- Ni2ZrYP2 (No. 164), spin-orbit: if heavy: phonons alone in r²SCAN, at 300 K phonon-limited electrical resistivity at room temperature 25.32 micro-ohm cm, r2SCAN electron mean free path at room temperature, including any spin-orbit correction 7.3 nm